Simulation summary

gaseous Ru(acac)2(CO)⁻, doublet, anion of: bis(acetylacetonato)(carbonyl)ruthenium
functional: ωB97X-D3(BJ)
widest angle at ruthenium between two Ru–O bonds: 173 degrees